Calculated properties

| Compound | Symmetry | Case | Method | Remark | Result |
|---|---|---|---|---|---|
| monoclinic GeSi3 | P2/m, monoclinic | - | DFT-r2SCAN | - | crystallographic density Dx 3.147 g/cc; average nearest-neighbor distance ⟨dNN⟩ 2.364 Å; lattice parameter along the a axis 5.491 Å; unit-cell parameter b 3.884 Å; cell length c 7.764 Å; conventional unit-cell parameter β 90.02 degrees |
| monoclinic MgO2Zn | Cm, monoclinic | ε_biax = -0.75% in the (001) plane | PET-OMAD-S+D3(BJ) (machine-learned potential) | - | strain energy per atom 0.656 meV/atom; half-trace of the in-plane stress tensor (compression negative) -1.243 GPa |
| Zn3V2O8 | Cmce | +0.8% biaxial strain in the (100) plane | DFT-r2SCAN | doubtful | conduction-band effective mass 3.21 m_0 |
| Cd3HgTe4 | P3m1 | +1% biaxial strain in the (0001) plane | DFT-PBEsol | - | (0001) out-of-plane strain -0.767 % |